Calculated properties

When Cd2Sn2S3Te (P4mm) is calculated with DFT-LDA, the density of electronic states g(E) within roughly 0.4 eV on either side of the Fermi level is 0.176 states/eV per atom.
We ran HISS on a slab cut parallel to the (11-20) plane of Br6 Ge1 Tl1 Y1 (about 14 Å thick (on the ordered crystal's own axes), with I for the outermost Br) and found that its calculated direct gap E_g,dir is 4.142 eV.